DFT results

Formula  System  Theory  Remark  O K-edge XANES onset energy at σ = 0.25 Mb [eV]  Absorption-weighted mean photon energy ⟨E⟩ at the O K edge from 528 to 548 eV [eV]  O K-edge XAS peak position (1st of 2 peaks) [eV]  O K-edge absorption peak energy (2nd of 2 peaks) [eV]
amorphous phase of In-Ga-Zn-O with 3:1:1 cation stoichiometry  O atom (neighbours Ga at 1.87 Å (which has 4 O), Ga at 1.91 Å (4 O), In at 2.22 Å (6 O), In at 2.46 Å (6 O); 2.22 Å from the defect) at an O vacancy (charge +2; the missing O was bonded to 1 In and 2 Ga; nearest metals Ga at 2.0 Å, In at 2.1 Å, Ga at 2.3 Å, Zn at 2.7 Å and In at 3.4 Å), convolved with a 1 eV broadening function, energies calibrated on the observed peak of ZnO  r²SCAN with half a core hole  such values missed their lab check; a learned potential made the glass  532.63  538.73  535.0  538.7